Simulation summary

r2SCAN run on TiCrAs2 (P-3m1, trigonal) (remark: the magnetic order is undecided) finished: maximum on-site magnetic moment = 2.90 Bohr magnetons, μ_0M_s = 0.00 T, absolute DOS spin polarization at EF = 0.00 %, energy gain of the FM state over the most stable alternative spin configuration = -6 meV per magnetic atom
r2SCAN run on TiAu2 (I4/mmm, tetragonal) finished: maximum on-site magnetic moment = 0.66 Bohr magnetons, μ_0M_s = 0.00 T, absolute DOS spin polarization at EF = 0.00 %, energy gain of the FM state over the most stable alternative spin configuration = -19 meV per magnetic atom
r²SCAN+rVV10 run on HgMnCl4 (R-3m) (remark: the magnetic order is undecided) finished: maximum on-site magnetic moment = 4.48 Bohr magnetons, μ_0M_s = 0.40 T, energy gain of the FM state over the most stable alternative spin configuration = 0.0 meV per magnetic atom
r²SCAN+rVV10 run on AgMnBr4 (P21/c, monoclinic) finished: maximum on-site magnetic moment = 3.95 Bohr magnetons, μ_0M_s = 0.30 T, energy gain of the FM state over the most stable alternative spin configuration = 16 meV per magnetic atom
r2SCAN run on Bi6NpO12 (R-3, rhombohedral) (remark: the magnetic order is undecided) finished: maximum on-site magnetic moment = 1.03 Bohr magnetons, μ_0M_s = 0.04 T, energy gain of the FM state over the most stable alternative spin configuration = 0.0 meV per magnetic atom
r²SCAN+U run on FeCrO3 (R-3) finished: maximum on-site magnetic moment = 3.90 Bohr magnetons, μ_0M_s = 0.47 T, energy gain of the FM state over the most stable alternative spin configuration = -143 meV per magnetic atom
r²SCAN+U+rVV10 run on BaMnTeO6 (P312, trigonal) finished: maximum on-site magnetic moment = 2.62 Bohr magnetons, μ_0M_s = 0.00 T, energy gain of the FM state over the most stable alternative spin configuration = -1 meV per magnetic atom
r2SCAN run on Cu24CoSn4W3S32 (I-42m, tetragonal) finished: maximum on-site magnetic moment = 1.63 Bohr magnetons, μ_0M_s = 0.00 T, absolute DOS spin polarization at EF = 0.00 %, energy gain of the FM state over the most stable alternative spin configuration = -8 meV per magnetic atom